Calculated properties

Crystal & Space group & Theory & Remark & Formation energy [eV per atom] \\
\hline
rhombohedral MnAlBSnO$_6$ & R3, #146 & HSE06 & doubtful: it includes the strain energy of another functional's geometry & -2.18 \\
Ta2RuAl3 & P63/mmc & PBEsol & - & -0.42 \\
tetragonal Al$_3$MoRu$_2$ & P4/mmm, #123 & HSE06 & doubtful: it includes the strain energy of another functional's geometry & -0.61 \\
Sc2CoSn & P4/mmm & MACE-MPA-0 (machine-learned potential) & - & -0.47 \\